* Tl3VBr5 (P63/mcm): r2SCAN+U maximum local magnetic moment 2.62 Bohr magnetons, net magnetization 0.00 T, energetic preference for ferromagnetism over the lowest-lying alternative ordering -15 meV per magnetic atom
* MnCrS2 (Pmma): r²SCAN magnetic moment 0.00 μB/atom
* Li2PtBi (F-43m): r²SCAN density ρ 10.05 g/cm^3, decomposition energy (negative if stable) 1 meV/atom, N(E_F) 0.30 per eV per atom
* MnSn (P63/mmc): PBE formation energy from the elements 0.16 eV per atom
* Mn2B (P-62m): r²SCAN magnetic moment 0.61 μB/atom
* SiC (Pbca): PBE magnetic moment 0.00 μB/atom
* Ba2Pt (P-3m1): r2SCAN+rVV10 formation energy from the elements -0.65 eV per atom
* Ba3Y2Fe3O12 (R3): a learned potential, on a structure that the potential relaxed and DFT didn't volume after relaxation with a machine-learning interatomic potential instead of DFT 13.59 Å³/atom, formation energy from a machine-learning potential on its own relaxed structure without DFT relaxation -2.622 eV per atom, MLIP energy above competing phases (MLIP-relaxed structure, no DFT relaxation) 77 meV/atom
* TaCoB3 (Cmcm): PBE magnetic moment 0.00 μB/atom
* Hf2GeO6 (I41/a): HSE06 calculated bandgap 6.21 eV
* UAu2Cd2 (I4/mmm): PBE density ρ 12.40 g/cm^3, cohesive energy (E_coh) 2.86 eV per atom, N(E_F) 1.01 per eV per atom
* HfW3O8 (P3m1): r²SCAN formation energy from the elements -2.50 eV per atom
* Ag3Au2In5Se10 (P1): r2SCAN+rVV10 bulk modulus B 38 GPa
* LuZnF5 (P2/c): PBE formation energy from the elements -3.22 eV per atom
* Pb2Ti4O9F2 (C2/m): r²SCAN density ρ 6.18 g/cm^3, decomposition energy (negative if stable) -4 meV/atom, cohesive energy (E_coh) 6.01 eV per atom
* TiMoSn (P63/mmc): r²SCAN cell volume per atom 17.4 Å³/atom
* LiLa(CN2)2 (P21/m): r²SCAN density ρ 3.46 g/cm^3, decomposition energy (negative if stable) 14 meV/atom, cohesive energy (E_coh) 5.85 eV per atom
* Rb4RuO5 (C2): HSE06 calculated bandgap 2.67 eV
* Hg5Te2I2 (C2/m): rev-vdW-DF2 formation energy from the elements -0.09 eV per atom
* BaHf(BO3)2 (R-3): r²SCAN formation energy from the elements -3.21 eV per atom
* D022 VPd3 (I4/mmm): r²SCAN formation energy from the elements -0.28 eV per atom
* Mn2SiO4 (Cmcm): r²SCAN magnetic moment 0.00 μB/atom
* MnF3 (C2/c): PBE+U calculated lowest direct bandgap 0.86 eV
* L12 Mn3Ir: PBE formation energy from the elements -0.17 eV per atom
* Li3NbO4 (P-43m): HSE06 magnetic moment 0.00 μB/atom
* Fe2(OH)3Cl (R-3): r²SCAN maximum local magnetic moment 3.44 Bohr magnetons, net magnetization 0.00 T
* HgIn2Se4 (P3m1): r2SCAN+rVV10 formation energy from the elements -0.50 eV per atom
* KAlSe2 (C2/c): r2SCANh magnetic moment 0.00 μB/atom
* Li3BeTeBr3 (P3m1): r²SCAN magnetic moment 0.00 μB/atom
* AgCmO2 (R-3m): r²SCAN maximum local magnetic moment 6.39 Bohr magnetons, net magnetization 0.00 T, energetic preference for ferromagnetism over the lowest-lying alternative ordering -24 meV per magnetic atom
* CsZn4P3 (P4/mmm): r2SCAN+rVV10 density ρ 4.82 g/cm^3, decomposition energy (negative if stable) -50 meV/atom, cohesive energy (E_coh) 2.68 eV per atom
* KLaO2 (I41/amd): r²SCAN magnetic moment 0.00 μB/atom